| formula | space group | case | experimental value | method | remark | result |
|---|---|---|---|---|---|---|
| TiNi2CuAl2 | Amm2 | - | - | MACE-MPA-0 (machine-learned potential) | - | lowest ω_opt(Γ) (< 0 if imaginary) 30.34 1/cm |
| Sr2In3Bi2 | C2/m | (100) surface, 16.8 Å film | - | MS1 | - | DOS near E_F (about ±0.2 eV) 0.411 states/eV per atom |
| (100)-oriented orthorhombic calcium stannate surface | - | 11.4 Å thick | - | DFT-HSE06 | - | electron affinity (EA) 4.0 eV |
| Ti3Al | I4/mmm | - | - | DFT-HSE06 | - | DOS near E_F (about ±0.4 eV) 0.666 states/eV per atom |
| (110)-oriented InCuPdTi surface | F-43m, #216 | 8.9 Å thick | - | DFT-HSE06 | - | DOS near E_F (about ±0.2 eV) 0.439 states/eV per atom |
| Au8Ti | I4/mmm, #139 | neutral Au vacancy defect (next to 11 Au and 1 Ti), 27-atom cell, Au-rich growth conditions | - | SOGGA11 | doubtful: it includes the strain energy of another functional's geometry | defect formation energy 0.7 eV |
| MgMnF4 | P21/c | Br substituting for F (next to 1 Mg and 2 Mn), 1 in 24 | - | DFT-PBEsol | - | calculated maximum gap around the Fermi energy 2.409 eV; calculated electronic gap between occupied and empty levels 2.409 eV |
| rubidium (Rb) | I4/mmm, #139 | - | Rb (phase not stated): band gap 0 eV (a metal, no gap) | r2SCAN+SOC | - | calculated bandgap 0.0 eV |